Computed values

clean Ir(111), ordered monolayer of the phosphonic acid C11H23O3P (R-PO(OH)2 → RPO3H* + ½ H2, R = undec-10-enyl), molecules packed at 5.24 per nm², 1 to a cell
functional: optB88-vdW on rev-vdW-DF2 geometries
remark: not checked against measurements; noisy by about 0.05 eV
bare-surface work function Φ_0: 5.77 eV